First-principles data

We ran r2SCAN meta-GGA on Nb12Al3Sb [Pmmm] and found that its volume is 17.7 A^3/atom.
When C10H10CdCl2N2S2 [Fdd2] is calculated with r2SCAN+rVV10, the volume is 12.7 A^3/atom.
When Cs2MnGaH6 [P-3m1] is calculated with r2SCAN meta-GGA, the volume is 15.7 A^3/atom.
When CuRuO3 [Im-3] is calculated with r2SCAN meta-GGA, the volume is 10.0 A^3/atom.
When Ta4FeNi [P4/mcc] is calculated with r2SCAN meta-GGA, the volume is 15.6 A^3/atom.
We ran r2SCAN+rVV10 on Bi3Sb2 [Cm] and found that its volume is 33.7 A^3/atom.
We ran r2SCAN meta-GGA on FeNiPt2 [Pmmm] and found that its volume is 13.5 A^3/atom.
We ran r2SCAN meta-GGA on FrP2IO8 [C2/m] and found that its volume is 17.0 A^3/atom.
When PdSb3Se6 [P2_1/m] is calculated with r2SCAN+rVV10, the volume is 26.7 A^3/atom.
We ran r2SCAN+U on Na2Tl3PuO6 [C2/m] and found that its volume is 16.5 A^3/atom.
We ran r2SCAN meta-GGA on Zr2NbIr9 [P4/mmm] and found that its volume is 15.2 A^3/atom.
We ran r2SCAN+U on BaLa2Mn2O7 [I4/mmm] and found that its volume is 13.4 A^3/atom.